First-principles data

Compound & Space group & Case & Functional & Remark & Result & observed \\
\hline
HgNiO2 & R-3m & temperature: 300 & Boltzmann equation in r2SCAN+U & without scattering by spins & directionally averaged κ$_{L}$ at 300 K (BTE, r2SCAN+U) 21.42 W/(m·K); smallest principal value of the r2SCAN+U lattice thermal conductivity tensor at 300 K 17.28 W/(m·K); κ$_{lat}$ anisotropy (most conductive over least conductive direction) at T = 300 K calculated with r2SCAN+U 1.7 & - \\
trigonal TiNb$_{2}$(10$\bar{1}$2) surface & P$\bar{3}$m1, trigonal & - & r2SCAN+rVV10 & - & E$_{vac}$ − E$_{F}$ 3.58 eV & - \\
tetragonal Hf$_{2}$CoCuSn$_{2}$ & P$\bar{4}$m2, tetragonal & temperature: 300 & DFT (r2SCAN) & - & κ$_{L}$ along c at 300 K (r2SCAN-BTE) 11.74 W/(m·K) & - \\
SrSiO3 & Pm-3m & - & r2SCAN0 & - & calculated direct gap E$_{g}$^dir 7.10 eV; calculated SOC-corrected band gap 6.41 eV; calculated density 5.67 g cm⁻³; decomposition energy (negative if stable) 277 meV atom⁻¹ & SrSiO3 (hexagonal SrSiO3): density 3.65 g/cm³ (single crystal) \\
tetragonal Pt$_{2}$TiO$_{6}$ & P4$_{2}$/mnm, tetragonal & temperature: 300 & Boltzmann equation in PET-MAD, on a structure that the potential relaxed and DFT didn't & - & wave-like tunneling fraction of κ$_{L}$ at 300 K from the Boltzmann transport equation with a machine learning potential 1.34 %; fractional four-phonon scattering rate Γ$_{4}$/Γ$_{tot}$ of heat-carrying phonons at 300 K from the Boltzmann transport equation (BTE) using an ML interatomic potential 3.2 %; phonon mean free path at 50% cumulative lattice thermal conductivity at 300 K (BTE, machine-learning potential) 87.9 nm; κ$_{lat}$ (a axis, 300 K, MLIP-BTE) 27.87 W/(m·K); lattice thermal conductivity along the b axis at 300 K from the Boltzmann transport equation with a machine-learning potential 27.87 W/(m·K); lattice thermal conductivity along [001] at 300 K obtained by solving the BTE with MLIP force constants 34.08 W/(m·K) & - \\
chalcopyrite ZnSiN$_{2}$ & - & - & hybrid DFT (HSE06) & - & atomic volume 10.2 Å^3/atom & - \\
hexagonal ScGa$_{3}$O$_{3}$N$_{2}$ & P6$_{3}$/mmc, hexagonal & temperature: 300 & Boltzmann equation in PET-MAD, on a structure that the potential relaxed and DFT didn't & - & Tr(κ$_{L}$)/3 at 300 K (BTE, ML interatomic potential) 24.38 W/(m·K); lattice thermal conductivity along the most conductive direction at 300 K from the Boltzmann transport equation with a machine-learned potential 28.75 W/(m·K); κ$_{L}$ along the lowest-κ direction at 300 K (MLIP, BTE) 15.64 W/(m·K); ratio of κ$_{L}$ along the most conductive direction to that along the least conductive at 300 K (Boltzmann transport, ML interatomic potential) 1.84; isotropic average of κ$_{l}$ at 300 K in the absence of isotopic disorder (MLFF-based Boltzmann transport calculation) 25.00 W/(m·K); average fractional linewidth Γ/ω at T = 300 K from the phonon BTE with an ML potential 1.53 % & - \\
hexagonal AlNbO$_{3}$ & P$\bar{6}$m2, hexagonal & - & r2SCAN, quasi-harmonic to first order & - & α$_{V}$/3 at 300 K (r2SCAN) 5.0 ×10⁻⁶ K⁻¹; mean linear CTE (300–1000 K, r2SCAN) 6.5 ×10⁻⁶ K⁻¹; thermodynamic Gruneisen parameter γ$_{th}$ at T = 300 K from the r2SCAN meta-GGA 1.31; α$_{V}$ B$_{T}$ (300 K, r²SCAN) 3.60 MPa/K; axial thermal expansivity along a at T = 300 K from r²SCAN 2.5 ×10⁻⁶ K⁻¹; axial thermal expansivity along b at T = 300 K from r²SCAN 2.5 ×10⁻⁶ K⁻¹ & - \\
hexagonal Rb$_{3}$LuGe$_{2}$O$_{7}$ & P6$_{3}$/mmc, hexagonal & - & r2SCANh & without LO-TO splitting & highest-frequency Γ mode without LO–TO splitting 932 cm-1 & - \\
monoclinic YNb$_{5}$C$_{6}$ & C2/m, monoclinic & - & DFT (PBEsol) & - & calculated density 7.48 g cm⁻³; decomposition energy (negative if stable) 39 meV atom⁻¹; N(E$_{F}$) 0.31 per eV per atom & - \\
orthorhombic Pt$_{7}$I$_{2}$Br$_{12}$ & Cmce, orthorhombic & - & DFT (r2SCAN) & - & heat of formation -0.27 eV/atom & - \\
orthorhombic MgBeTi$_{2}$V$_{2}$O$_{8}$ & C222$_{1}$, orthorhombic & gap: HSE06, wavelength: 589, thickness: 30 & r2SCAN+U with independent particles and HSE06's gap, where absorption reaches 1 per μm & - & threshold energy hν for an absorption coefficient of 1 per micron 2.24 eV & - \\
orthorhombic EuCuIn$_{4}$ & Cmcm, orthorhombic & - & DFT (r2SCAN) & - & heat of formation -0.37 eV/atom & - \\
orthorhombic TaVRe & Imma, orthorhombic & - & r2SCAN, intrinsic part, bands filled at 300 K & - & r2SCAN spin Hall conductivity with spin polarization parallel to the spin current 102 ħ/e S/cm; σ$_{SH}$ (r2SCAN) -724 ħ/e S/cm & - \\
zinc-blende BP & F-43m & bands: hse06, direction: fastest, kelvin: 300, field: 100, length: 50 & ensemble Monte Carlo (on r2SCAN's valleys corrected by HSE06) & - & Monte Carlo electron mobility along the field 1800 cm² V⁻¹ s⁻¹ & - \\
ZnO & P42/mnm & - & DFT (r2SCAN) & - & heat of formation -1.60 eV/atom & ZnO (wurtzite, P63mc): formation enthalpy -350.5 kJ/mol (298.15 K) \\
tetragonal Hg$_{3}$ZnS$_{4}$ & I$\bar{4}$2m, tetragonal & temperature: 600, bands: hse06, carriers: electrons, doping: 19 & phonons at Γ and the response to a field (r2SCAN) & - & static dielectric constant ε$_{s}$ (AMSET input) 19.8; polar phonon effective energy ħω_eff 21 meV & - \\
VTc2Si & P4/mmm & spin-orbit: if heavy & anisotropic Eliashberg theory in r2SCAN & - & T$_{c}$ (anisotropic Eliashberg, r2SCAN, any SOC correction included) 1.6 K & - \\
Zn2TiSnN4 & Pmn21 & - & r2SCAN+rVV10 & - & heat of formation -0.61 eV/atom & - \\
trigonal GaAl$_{2}$C & P3m1, trigonal & - & DFT (PBEsol) & - & calculated density 4.06 g cm⁻³; decomposition energy (negative if stable) 28 meV atom⁻¹; N(E$_{F}$) 0.15 per eV per atom & - \\
triclinic Hg$_{2}$VO$_{3}$ & P$\bar{1}$, triclinic & - & DFT (r2SCAN) & - & compression modulus 37 GPa & - \\
tetragonal HgCd$_{2}$S$_{3}$ & I$\bar{4}$m2, tetragonal & temperature: 300 & Boltzmann equation in r2SCAN+rVV10 & - & directionally averaged lattice thermal conductivity κ$_{L}$ at 300 K from the r2SCAN phonon BTE 1.20 W/(m·K); smallest principal value of the lattice thermal conductivity tensor at 300 K from the Boltzmann transport equation with r²SCAN 0.65 W/(m·K); max/min LTC anisotropy at 300 K (DFT-r2SCAN + BTE) 2.26; mean relative phonon linewidth at 300 K (dispersion-corrected r2SCAN) 4.2 %; off-diagonal fraction κ$_{OD}$/κ$_{L}$ at 300 K (BTE, r2SCAN) 9.00 % & - \\
tetragonal Zn$_{4}$Sb$_{3}$Te & I$\bar{4}$2m, tetragonal & - & r2SCAN+rVV10 & - & ΔR between polarizations at 633 nm 19 points & - \\
cubic Pb$_{2}$MgWO$_{6}$(100) surface & Pa$\bar{3}$, cubic & - & DFT (r2SCAN) & perhaps lowered by a distortion & surface energy σ 0.63 J/m² & - \\